At the r2SCAN level, WSi (Cmcm) shows a calculated band gap E_g of 0.00 eV.

At the PBE0 level, SrLu₂O₄ (No. 63) shows a calculated band gap E_g of 5.47 eV.

At the HSE06 level, Dy₆NpO₁₂ (No. 148) (remark: 4f levels left out) shows a calculated band gap E_g of 3.80 eV.

According to HSE06+D3, α-TiNBr (No. 59) has a calculated band gap E_g of 1.60 eV.

At the r2SCAN level, Y₂B₄C (No. 71) shows a calculated band gap E_g of 0.00 eV.

According to DD-r2SCANH with spin-orbit coupling, NaPtGaO₄ (No. 74) has a calculated band gap E_g of 4.25 eV.

At the HSE06 level, BaSb (No. 189) shows a calculated band gap E_g of 0.71 eV.

At the HSE06 level, CsTaB₂O₆ (No. 31) shows a calculated band gap E_g of 4.97 eV.